Calculated properties

According to HSE06 on r2SCAN geometries, an O atom (bonded to 3 Ga; 2.83 Å from the defect) at an O vacancy holding one H (charge -1; as H on metal; the missing O was bonded to 1 In and 2 Ga; nearest metals Ga at 1.7 Å, Ga at 2.1 Å, Ga at 2.5 Å, In at 3.2 Å and In at 3.4 Å) in amorphous In-Ga-Zn-O (In:Ga:Zn = 1:2:1) (remark: such values missed their lab check; a learned potential made the glass; metals trap two of the electrons, and in HSE06 such forms are almost never as stable as charge +1; includes a lasting rearrangement of the glass; the sign means little, as η is near 1) has a nuclear quadrupole coupling constant C_Q of ¹⁷O of 3.19 MHz. According to r²SCAN, an O atom (bonded to 1 In and 4 Zn; 3.18 Å from the defect) at an O vacancy (charge +2; the missing O was bonded to 2 In and 2 Zn; nearest metals In at 2.2 Å, Zn at 2.2 Å, In at 2.3 Å, Zn at 2.8 Å and Zn at 3.4 Å) in amorphous In-Zn-O with In:Zn = 1:2 (remark: such values missed their lab check; a learned potential made the glass) has a nuclear quadrupole coupling constant C_Q of ¹⁷O of -1.76 MHz and an electric field gradient asymmetry parameter of 0.66. According to r²SCAN, an O atom (bonded to 2 In and 2 Ga; 3.36 Å from the defect) at interstitial H (charge +1; as a hydroxyl; nearest metals Ga at 2.4 Å, In at 2.6 Å, In at 2.7 Å, In at 2.9 Å and Ga at 3.1 Å) in amorphous In-Ga-O with In:Ga = 1:2 (remark: such values missed their lab check; a learned potential made the glass) has a nuclear quadrupole coupling constant C_Q of ¹⁷O of 4.99 MHz and an electric field gradient asymmetry parameter of 0.28. According to LAK on r2SCAN geometries, an O atom (bonded to 3 In; to 2 In and 2 Zn without the defect; 3.66 Å from the defect) at interstitial H (charge -1; as a hydroxyl; nearest metals Zn at 2.4 Å, Zn at 2.5 Å, In at 2.7 Å, In at 2.8 Å and In at 3.0 Å) in amorphous In-Zn-O with In:Zn = 2:1 (remark: such values missed their lab check; a learned potential made the glass; metals trap two of the electrons, and in HSE06 such forms are almost never as stable as charge +1; includes a lasting rearrangement of the glass) has a nuclear quadrupole coupling constant C_Q of ¹⁷O of 3.54 MHz. According to LAK on r2SCAN geometries, an O atom (bonded to 3 In and 1 Zn; 3.12 Å from the defect) at an O vacancy (charge +2; the missing O was bonded to 2 In and 2 Zn; nearest metals In at 2.4 Å, In at 2.5 Å, Zn at 2.5 Å, Zn at 2.9 Å and Zn at 2.9 Å) in amorphous In-Zn-O with In:Zn = 1:3 (remark: such values missed their lab check; a learned potential made the glass) has a nuclear quadrupole coupling constant C_Q of ¹⁷O of -4.38 MHz. At the r²SCAN level, an O atom (bonded to 1 Ga and 3 Zn; 3.56 Å from the defect) at an O vacancy with one H 4.0 Å away (charge -1; as H on metal; the missing O was bonded to 1 Ga and 2 Zn; the metals nearest to the vacant site are Zn at 1.4 Å, Zn at 1.7 Å, Ga at 2.1 Å, Ga at 3.1 Å and Zn at 3.2 Å) in amorphous Ga-Zn-O with Ga:Zn = 1:2 (remark: such values missed their lab check; a learned potential made the glass; metals trap two of the electrons, and in HSE06 such forms are almost never as stable as charge +1) shows a nuclear quadrupole coupling constant C_Q of ¹⁷O of 2.84 MHz and an electric field gradient asymmetry parameter of 0.84. According to r2SCAN with semicore states, an O atom (bonded to 2 In and 1 Ga at 1.82 to 2.25 Å) in amorphous In-Ga-O with In:Ga = 3:1 (defect-free, melt-quenched sample 7) (remark: such values missed their lab check; a learned potential made the glass) has a nuclear quadrupole coupling constant C_Q of ¹⁷O of 5.07 MHz. According to LAK on r2SCAN geometries, an O atom (bonded to 1 In and 2 Ga at 1.84 to 2.24 Å) in amorphous In-Ga-O with In:Ga = 1:5 (defect-free, melt-quenched sample 8) (remark: such values missed their lab check; a learned potential made the glass) has a nuclear quadrupole coupling constant C_Q of ¹⁷O of 5.15 MHz. According to HSE06 on r2SCAN geometries, an O atom (neighbours Ga at 1.84 Å (which has 4 O), Zn at 1.91 Å (4 O), Zn at 1.96 Å (4 O); 3.57 Å from the defect) at an O vacancy holding one H (charge -1; as H on metal; the missing O was bonded to 2 Ga and 1 Zn; nearest metals Ga at 1.7 Å, Zn at 1.9 Å, Ga at 2.5 Å, Zn at 3.2 Å and Ga at 3.3 Å) in amorphous In-Ga-Zn oxide (In:Ga:Zn = 1:3:6) (remark: such values missed their lab check; a learned potential made the glass; it may ionize in a larger cell; metals trap two of the electrons, and in HSE06 such forms are almost never as stable as charge +1) has a nuclear quadrupole coupling constant C_Q of ¹⁷O of 3.34 MHz and an electric field gradient asymmetry parameter of 0.21. At the r2SCAN with semicore states level, an O atom (bonded to 4 Zn at 1.93 to 1.97 Å) in amorphous Ga-Zn-O with Ga:Zn = 1:5 (defect-free, melt-quenched sample 7) (remark: such values missed their lab check; a learned potential made the glass) shows a nuclear quadrupole coupling constant C_Q of ¹⁷O of 1.05 MHz. At the HSE06 on r2SCAN geometries level, an O atom (bonded to 2 In and 1 Ga; 3.27 Å from the defect) at an O vacancy holding one H (charge +1; as H on metal; the missing O was bonded to 2 In and 2 Ga; nearest metals Ga at 1.8 Å, Ga at 2.1 Å, In at 2.5 Å, In at 2.6 Å and In at 3.6 Å) in amorphous In-Ga-Zn oxide (In:Ga:Zn = 3:2:1) (remark: such values missed their lab check; a learned potential made the glass) shows a nuclear quadrupole coupling constant C_Q of ¹⁷O of -3.95 MHz. According to HSE06 on r2SCAN geometries, an O atom (bonded to 3 In and 1 Zn; 3.03 Å from the defect) at an O vacancy holding one H (charge +1; as H on metal; the missing O was bonded to 2 In and 2 Zn; nearest metals Zn at 1.9 Å, In at 2.2 Å, In at 2.3 Å, Zn at 2.7 Å and In at 3.8 Å) in amorphous In-Zn-O with In:Zn = 5:1 (remark: such values missed their lab check; a learned potential made the glass) has a nuclear quadrupole coupling constant C_Q of ¹⁷O of -1.97 MHz. At the LAK on r2SCAN geometries level, an O atom (bonded to 3 In at 2.08 to 2.16 Å) in amorphous In-Ga-Zn oxide (In:Ga:Zn = 2:1:1) (defect-free, quenched sample 8) (remark: such values missed their lab check; a learned potential made the glass) shows a nuclear quadrupole coupling constant C_Q of ¹⁷O of -2.79 MHz. At the r²SCAN level, an O atom (bonded to 2 Ga and 1 Zn; 3.28 Å from the defect) at an O vacancy (charge +2; the missing O was bonded to 2 Ga and 1 Zn; nearest metals Zn at 2.5 Å, Ga at 2.9 Å, Ga at 2.9 Å, Zn at 2.9 Å and Ga at 3.1 Å) in amorphous Ga-Zn-O with Ga:Zn = 1:1 (remark: such values missed their lab check; a learned potential made the glass; includes a lasting rearrangement of the glass; the sign means little, as η is near 1) shows a nuclear quadrupole coupling constant C_Q of ¹⁷O of -5.24 MHz and an electric field gradient asymmetry parameter of 0.92. At the HSE06 on r2SCAN geometries level, an O atom (bonded to 1 In, 2 Ga and 1 Zn; 2.58 Å from the defect) at interstitial H (charge +1; as a hydroxyl; nearest metals Zn at 2.4 Å, Ga at 2.4 Å, Zn at 2.6 Å, In at 2.7 Å and Ga at 2.8 Å) in amorphous In-Ga-Zn-O (In:Ga:Zn = 1:1:4) (remark: such values missed their lab check; a learned potential made the glass; includes a lasting rearrangement of the glass) shows a nuclear quadrupole coupling constant C_Q of ¹⁷O of -2.40 MHz. According to r²SCAN, an O atom (bonded to 1 In and 2 Ga; 2.89 Å from the defect) at an O vacancy holding one H (charge -1; as H on metal; the missing O was bonded to 2 In, 1 Ga and 1 Zn; nearest metals Ga at 1.8 Å, In at 2.1 Å, In at 2.2 Å, Zn at 2.2 Å and In at 3.5 Å) in amorphous In-Ga-Zn oxide (In:Ga:Zn = 5:1:3) (remark: such values missed their lab check; a learned potential made the glass; it may ionize in a larger cell; metals trap two of the electrons, and in HSE06 such forms are almost never as stable as charge +1) has a nuclear quadrupole coupling constant C_Q of ¹⁷O of 5.60 MHz and an electric field gradient asymmetry parameter of 0.60. At the LAK on r2SCAN geometries level, an O atom (bonded to 2 In, 1 Ga and 1 Zn; 2.73 Å from the defect) at an O vacancy holding one H (charge +1; as H on metal; the missing O was bonded to 4 In; nearest metals In at 2.1 Å, In at 2.2 Å, In at 2.4 Å, In at 2.7 Å and Zn at 3.0 Å) in amorphous In-Ga-Zn oxide (In:Ga:Zn = 2:1:3) (remark: such values missed their lab check; a learned potential made the glass) shows a nuclear quadrupole coupling constant C_Q of ¹⁷O of 2.71 MHz. At the HSE06 on r2SCAN geometries level, an O atom (bonded to 1 In and 3 Zn; 3.43 Å from the defect) at interstitial H (charge +1; as a hydroxyl; nearest metals Zn at 2.4 Å, Zn at 2.5 Å, Zn at 2.5 Å, Zn at 2.6 Å and Zn at 2.6 Å) in amorphous In-Zn oxide (In:Zn = 1:5) (remark: such values missed their lab check; a learned potential made the glass; includes a lasting rearrangement of the glass) shows a nuclear quadrupole coupling constant C_Q of ¹⁷O of 2.16 MHz. At the r²SCAN level, an O atom (bonded to 4 In; 3.30 Å from the defect) at an O vacancy holding one H (charge +1; as H on metal; the missing O was bonded to 4 In; nearest metals In at 2.0 Å, In at 2.4 Å, In at 2.5 Å, In at 2.6 Å and In at 3.4 Å) in amorphous In2O3 (remark: such values missed their lab check; a learned potential made the glass) shows a nuclear quadrupole coupling constant C_Q of ¹⁷O of -1.45 MHz and an electric field gradient asymmetry parameter of 0.32. At the HSE06 on r2SCAN geometries level, an O atom (bonded to 2 In and 1 Ga; 3.61 Å from the defect) at an O vacancy with one H 4.4 Å away (charge +1; as H on metal; the missing O was bonded to 1 In and 2 Ga; the metals nearest to the vacant site are Ga at 2.1 Å, Ga at 2.5 Å, In at 2.7 Å, In at 3.1 Å and Ga at 3.2 Å) in amorphous In-Ga-O with In:Ga = 2:1 (remark: such values missed their lab check; a learned potential made the glass) shows a nuclear quadrupole coupling constant C_Q of ¹⁷O of 6.17 MHz. At the HSE06 on r2SCAN geometries level, an O atom (bonded to 2 In and 2 Ga; 2.89 Å from the defect) at interstitial H (charge +1; as a hydroxyl; nearest metals Ga at 2.4 Å, Ga at 2.5 Å, Ga at 2.9 Å, Ga at 2.9 Å and In at 3.4 Å) in amorphous In-Ga-Zn-O (In:Ga:Zn = 2:3:1) (remark: such values missed their lab check; a learned potential made the glass; the sign means little, as η is near 1) shows a nuclear quadrupole coupling constant C_Q of ¹⁷O of 3.12 MHz. At the r²SCAN level, an O atom (bonded to 3 In and 1 Ga; 3.76 Å from the defect) at interstitial H (charge -1; as H on metal; nearest metals In at 1.8 Å, In at 2.0 Å, Ga at 3.2 Å, Zn at 3.3 Å and Ga at 3.5 Å) in amorphous In-Ga-Zn-O (In:Ga:Zn = 3:1:1) (remark: such values missed their lab check; a learned potential made the glass; usually not the lowest form at this charge) shows a nuclear quadrupole coupling constant C_Q of ¹⁷O of -2.51 MHz and an electric field gradient asymmetry parameter of 0.76. According to HSE06 on r2SCAN geometries, an O atom (bonded to 2 Ga and 1 Zn; 3.49 Å from the defect) at interstitial H (charge -1; as H on metal; nearest metals Ga at 1.6 Å, Ga at 2.5 Å, Zn at 2.6 Å, Ga at 2.9 Å and Ga at 3.1 Å) in amorphous Ga-Zn oxide (Ga:Zn = 2:1) (remark: such values missed their lab check; a learned potential made the glass; usually not the lowest form at this charge) has a nuclear quadrupole coupling constant C_Q of ¹⁷O of 5.51 MHz. According to r²SCAN, an O atom (bonded to 2 In and 1 Ga; 2.59 Å from the defect) at an O vacancy holding one H (charge -1; as H on metal; the missing O was bonded to 2 In and 1 Ga; nearest metals Ga at 1.5 Å, In at 1.8 Å, In at 2.3 Å, Ga at 3.0 Å and Ga at 3.3 Å) in amorphous In-Ga oxide (In:Ga = 1:1) (remark: such values missed their lab check; a learned potential made the glass; it may ionize in a larger cell; metals trap two of the electrons, and in HSE06 such forms are almost never as stable as charge +1) has a nuclear quadrupole coupling constant C_Q of ¹⁷O of 5.56 MHz and an electric field gradient asymmetry parameter of 0.20.